DFT results

- low-density a-InGaZnO4 model with ρ = 4.75 g·cm⁻³, H atom (neighbours Ga at 1.58 Å (which has 3 O), In at 2.43 Å (5 O); nearest O at 2.68 and 2.68 Å) at an O vacancy holding one H (charge +1; as H on metal; the missing O was bonded to 1 In, 2 Ga and 1 Zn; nearest metals Ga at 1.9 Å, Ga at 2.2 Å, In at 2.3 Å, Zn at 2.5 Å and Ga at 3.0 Å): HSE06 on r2SCAN geometries (remark: such values missed their lab check, which had only other elements; a learned potential made the glass) ²H quadrupole coupling constant C_Q 0.077 MHz, quadrupolar asymmetry 0.13